r2SCAN+rVV10 gives the reaction Cl* + H* → HCl(g) (recombinative desorption; both atoms leave one Si atom) with both atoms from the first of two neighbouring top atoms that aren't dimerised (SiH-Cl and GeH-H) on otherwise hydrogen-terminated Si(001) 2x1 surface (2.36 nm² cell) a ZPE contribution to the activation energy of -0.12 eV and a ZPE correction to the reaction energy, with separated products as the final state of -0.08 eV.